Calculations on Ba3SrIn4O10 (P1) with DFT (PBE) yield a mixing energy relative to Ba₂In₂O₅ and Sr₂In₂O₅ in the Ima2 structure of 1.787 meV per atom.